Computed values

formula  case  method  minimum bond length from adsorbed-species nitrogen to surface rhodium [angstrom]  d(N–H) in the adsorbate [angstrom]  N-N bond length of the adsorbed species [angstrom]
N2H4 adsorbed on Rh(111) already carrying 3.0 CH2CHCH2 adsorbates per square nanometre  periodic surface cell of 1.01 square nanometres  rev-vdW-DF2  2.12  1.03  1.46